- Cl/Si0.5Ge0.5(100)-(2×1) at a coverage of 1 Cl per dimer atom, one impact of a neutral 50 eV Ar atom, incident at 75° from the normal, on a line that passes 1.85 Å from Cl 1.9 Å above the top and 1.08 Å from Cl 2.0 Å above the top, slab at 0 K, depths below the host's highest atom, negative above it: r²SCAN molecular dynamics (remark: one trajectory, not a mean) distance from the projectile to its nearest atom (at 25.9 fs) 3.13 Å, distance from the projectile to its nearest atom (at 30.1 fs) 2.84 Å, distance from the projectile to its nearest atom (at 68.2 fs) 2.22 Å, distance from the projectile to its nearest atom (at 84.8 fs) 1.87 Å, distance from the projectile to its nearest atom (at 104 fs) 2.92 Å, distance from the projectile to its nearest atom (at 140.4 fs) 2.70 Å